| Compound | Space group | Case | Functional | Result | lab value |
|---|---|---|---|---|---|
| tetragonal ordered HgS0.5Se0.25Te0.25 | I-42m, tetragonal | - | vdW-DF-C09 | calculated Eg 0.0 eV | - |
| trigonal NbVW | P-3m1, trigonal | - | PBEsol+DMFT | largest lasting magnetic moment of any d shell in the paramagnetic regime 0.318 Bohr magnetons; largest equal-time local magnetic moment of any d shell 1.868 Bohr magnetons; ratio of the quasiparticle effective mass to the band mass 1.210 | - |
| orthorhombic La2PtGe | Amm2, orthorhombic | - | r²SCAN | V/N 26 Å³ per atom | - |
| orthorhombic InGa2Sb2As | Imm2, orthorhombic | - | PET-OMAD-S (machine-learned potential) | ΔEf -0.2 eV atom⁻¹ | - |
| tetragonal ordered Ge0.75Si0.25 | P-4m2, tetragonal | +3% uniaxial strain along [001] | mBJ | calculated smallest valence-to-conduction band gap at the same k-point 1.181 eV | - |
| cubic titanium trialuminide | - | - | vdW-DF3-opt1 | calculated Eg 0.0 eV | TiAl3 (phase not stated): band gap 0 eV (metallic, no gap) |
| trigonal SnPAsO6 | P312, trigonal | on the lattice of SnVAsO6 | r²SCAN | mean nearest-neighbour distance 1.813 Å; ⟨dNN⟩ (P site, 6-fold coordination) 1.733 Å | - |
| monoclinic Ag3SnF7 | Cm, monoclinic | at 2 GPa | PET-MAD-S 1.6 (machine-learned potential) | V/N 14 Å³ per atom | - |
| monoclinic Zr2NbTiSi4 | Pm, monoclinic | - | GGA-PBEsol | ρ(300 K) 32 uOhm cm | - |
| Zr2PdAl3 | R-3m | - | HSE | calculated Eg 0.0 eV | - |
| tetragonal TiRh2Al | I4/mmm, tetragonal | - | GGA-PBEsol | bulk modulus B0 216 GPa | - |
| orthorhombic Mn2SnS4 | Cmmm, orthorhombic | - | r²SCAN | ΔEf -0.9 eV atom⁻¹ | - |